Simulation summary

crystal	space group	system	functional	CBM depth below vacuum [eV]
BiHP4O12	P-1	(0 0 1) surface plane, O termination above O and PO, from the bulk band edges	DFT-r2SCAN	3.44
Hg(OH)F (mercury(II) hydroxide fluoride)	P2_12_12_1	(1 0 0) surface plane, H termination above O, F and 2 Hg, from the bulk band edges	DFT-r2SCAN	5.21
UCuCsSe3	Cmcm	(0 1 0) surface plane, Cs termination above 2 Se, from the bulk band edges	DFT-HSE06	1.08
Zn2BaSi2O7	Cmcm	(0 0 1) surface plane, half a layer of Zn termination above 2 O, from the bulk band edges	DFT-r2SCAN	2.37